{"formula": "Cu2O(100) with 5.6 bridging OH per nm² (a model of copper's native oxide)", "case": "reaction O-H* + Hf(OtBu)4 → O-Hf(OtBu)3* + tBuOH (Hf(OtBu)4 = tetrakis(tert-butoxo)hafnium), 1.43 nm² cell, gas at 10 Pa", "xc": "transition-state theory on HSE06-D3(BJ)//r²SCAN+rVV10", "remark": "r2SCAN+rVV10 missed its lab check on sticking probabilities; crowded by its periodic images", "log10 k_r (reverse reaction, k_r in s⁻¹) at 250 °C": 5.9, "log10 of the reactive sticking coefficient at 250 °C": 0.0}